Simulation summary

formula & case & functional & remark & Gibbs energy of activation at 25 °C taken as the largest increase from the reactants or any preceding minimum [kJ mol⁻¹] & log10 of the Eyring rate constant per bond (s⁻¹) at 25 °C and 1 M preassociated etchant \\
\hline
aqueous cleavage of the In-O bond of In(OH)2(H2O)-OZn(OH)(H2O)2 (a cluster model of an oxide of In, Ga, Zn or Sn, such as IGZO or ITO) by HF with H3O⁺ & route starting with metal binding of the new group, in 1 M pre-associated etchant with 3 extra explicit solvent waters & ωB97M-V/SMD//B3LYP-D4 & this method missed its lab check; the metal has fewer neighbors than in many solids, so may react far more easily than its film; the metal may hold too few waters; ωB97M-V's barriers on metals are below measured ones; forms with a further bridge, which can be much lower, were left out & 44.4 & 5.0 \\